Calculated properties

Calculations on the (010) face of Ga<sub>3</sub>P<sub>2</sub>Sb [Imm2, no. 44] (12.2-Å-thick slab) with MACE-MPA-0+D3(BJ) (machine-learned potential) yield a surface energy γ of 1.00 J/m2. Calculations on the (010) face of Sn<sub>2</sub>Zr [Fddd, no. 70] (9.7-Å-thick slab) with r2SCAN meta-GGA yield an E<sub>vac</sub> − E<sub>F</sub> of 4.30 eV. With HSE06@PBE, we obtain for a two-dimensional crystal of ordered InTe<sub>0.5</sub>Se<sub>0.5</sub> [R3m, no. 160] (N = 2 layers) (remark: doubtful) a VBM depth below vacuum of 5.41 eV. With revPBE, we obtain for NbTaO<sub>5</sub> [Pmc2<sub>1</sub>, no. 26] a calculated E<sub>gap</sub> of 1.70 eV. Calculations on the (010) surface of orthorhombic Cu2GeSe3 [Imm2] (11.9 Å film) with r2SCAN meta-GGA (remark: doubtful) yield an E<sub>vac</sub> − E<sub>F</sub> of 4.89 eV. With DFT (PBE), we obtain for a neutral C-on-Si antisite in MoSiC2 [P63mc] (32-atom cell) an electronic density of states near the Fermi level (within about 0.4 eV) of 0.531 states/eV per atom. Calculations on Zn<sub>3</sub>S<sub>2</sub>Se [P3m1, no. 156] with PET-OMAD-S (machine-learned potential) yield a heat of formation of -0.77 eV/atom. Calculations on the (10-10) surface of Al2Cu [P-3m1] (4.9 Å film) with DFT (PBE) yield an E<sub>vac</sub> − E<sub>F</sub> of 4.29 eV. Calculations on the neutral Va<sub>Mo</sub> defect in MoNbS<sub>2</sub>Se<sub>2</sub> [P-6m2, no. 187] (relative to the pure elements, supercell of 24 atoms) with PBE+D3(BJ) yield an E<sub>form</sub> of 5.17 eV. With DFT (PBE), we obtain for the (11-20) face of Na<sub>6</sub>SiTe [P-6m2, no. 187] (5.3-Å-thick slab) an electron affinity of 1.67 eV. With HSE06@PBE, we obtain for SrIn2SbP [P63mc] (remark: doubtful: the gap is so narrow that the bands may be crossed or inverted) a calculated E<sub>gap</sub> of 0.11 eV. Calculations on the P<sub>C</sub> defect in ordered Ta<sub>1.5</sub>Nb<sub>1.5</sub>CB<sub>2</sub> [P-3m1, no. 164] (1 of 6 replaced) with DFT (PBEsol) yield an energy of substitution of 0.64 eV.